The O-P pair (interstitial O and P on Al's site) in Al in Fm-3m (108-site supercell, 2.70 Å apart, sharing no host neighbours, O beside 3 Al) was studied in r2SCAN, where its excess relaxation volume of the pair over the two separated defects combined equals 5.9 Å3, its maximum displacement d_max of the host atoms equals 0.15 Å, its net Bader charge of oxygen equals -1.75 e, its d_min(O-Al) equals 1.79 Å, its net Bader charge of phosphorus equals -2.03 e and its d_min(P-Al) equals 2.44 Å.
The B-O pair (interstitial B and interstitial O) in Cu in Fm-3m (108-site cell, d(B–O) = 3.86 Å, 1 host neighbor in common, CN(B–Cu) = 6, CN(O–Cu) = 6) was studied in r2SCAN, where its excess relaxation volume of the pair over the two separated defects combined equals 0.0 Å3, its maximum displacement d_max of the host atoms equals 0.33 Å, its net Bader charge of boron equals -0.23 e, its d_min(B-Cu) equals 1.90 Å, its net Bader charge of oxygen equals -1.15 e and its d_min(O-Cu) equals 1.93 Å.
Within r2SCAN, the Ti-C pair (Ti on Ir's site and interstitial C) in Ir in Fm-3m (108-site supercell, pair separation 3.39 Å, 3 common host neighbors, C coordinated by 6 Ir) is found to have an excess relaxation volume of the pair over the two separated defects combined of 0.0 Å3, a maximum displacement d_max of the host atoms of 0.11 Å, a net Bader charge of titanium of 1.58 e, a d_min(Ti-Ir) of 2.68 Å, an off-centre shift of titanium relative to its lattice site of 0.05 Å and a net Bader charge of carbon of -0.61 e.